Simulation summary

[HSE06 on r2SCAN geometries] amorphous ternary oxide containing indium and gallium in a mole ratio of 1 to 1, O atom (bonded to 1 In and 3 Ga at 1.95 to 2.33 Å), no defects, quench #5 (remark: such values missed their lab check; a learned potential made the glass): electric quadrupole coupling constant C_Q of the O-17 nucleus = 2.86 MHz